First-principles data

Ca2Co2SnSi (P4mm), m/n superlattice, m = 1, n = 1 by HSE06 => theoretical band gap 0.00 eV